We ran DFT (LDA) on YNiHgGe2 [I-4m2] (+1.5% biaxial strain in the (001) plane) and found that its mean atomic volume is 18 Å3/atom.

When copper gallium diselenide [R-3m, rhombohedral] is calculated with DFT-HSE06, the calculated bandgap energy is 1.0 eV. Measurements on CuGaSe2 (chalcopyrite, I-42d) find a band gap of 1.65 eV (298 K).

When TeOBr2 [Pca2_1, orthorhombic] is calculated with rVV10, the mass density is 4.928 g/cm3, the nearest-neighbor distance averaged over all atoms is 2.283 Å, the a-axis lattice constant is 7.423 Å, the unit cell dimension b is 9.343 Å, the length of lattice vector c is 5.896 Å and the Br-site bond distance averaged over the first neighbor shell is 2.652 Å.

When Al2NP [R3m, rhombohedral] (at 10 GPa) is calculated with r2SCAN0 (remark: doubtful), the calculated bandgap energy is 1.2 eV.

We ran DFT (LDA) on Pt5Zn [C2/m, monoclinic] and found that its mean atomic volume is 14 Å3/atom.

We ran DFT-PBEsol on CaLaNi2Si4 [Amm2] (at 2 GPa) (remark: without LO-TO splitting) and found that its top zone-centre optical mode is 412 cm⁻¹.

When NiCo7Ti4 [P2/m, monoclinic] (at 5 GPa) is calculated with CHGNet 0.3.0 (machine-learned potential), the mean atomic volume is 12 Å3/atom.

We ran DFT-PBEsol on Cr4NbTa [F-43m, cubic] and found that its E_f is -0.1 eV/atom.

We ran GFN1-xTB (tight binding) on B3N2P [I-4m2, tetragonal] (+1.5% uniaxial strain along [100]) and found that its lowest Γ-point phonon frequency excluding acoustic modes (imaginary reported as negative) is 327.7 cm⁻¹.

We ran MS2 on MgZr3As [Pm-3m] (remark: doubtful: it includes the strain energy of another functional's geometry) and found that its E_f is -0.1 eV/atom.

When CdPSeO2 [C2/m, monoclinic] is calculated with rVV10 (remark: without LO-TO splitting), the top zone-centre optical mode is 999 cm⁻¹.

When TiSnPt2Se8 [P2/m] is calculated with optB88-vdW, the mean atomic volume is 24 Å3/atom.

We ran DFT-PBEsol on Mg5STe4 [Imm2, orthorhombic] and found that its transverse acoustic velocity vT in polycrystalline form is 1.882 km s⁻¹ and its Debye temperature derived from elastic moduli is 201.0 K.

When MoB3 [R-3m] is calculated with DFT-r2SCAN (remark: without LO-TO splitting), the top zone-centre optical mode is 964 cm⁻¹.

We ran r2SCAN+SOC on Sr2CaAl [P4/mmm] and found that its E_f is -0.1 eV/atom.

When CuMgCsSe2 [Cmme, orthorhombic] is calculated with PET-OMat-S (machine-learned potential), the Hill shear modulus is 8.96 GPa, the isotropic Young's modulus in the Voigt–Reuss–Hill (VRH) scheme is 23.06 GPa, the Poisson's ratio (Hill) is 0.286, the longitudinal wave velocity of the polycrystalline aggregate is 2.660 km s⁻¹, the transverse acoustic velocity vT in polycrystalline form is 1.455 km s⁻¹ and the Debye temperature derived from elastic moduli is 156.0 K.